Computed values

At the RPBE+SOC level, a sheet of WMoSSe3 (remark: doubtful: it includes the strain energy of another functional's geometry) shows a formation energy of -0.58 eV/atom.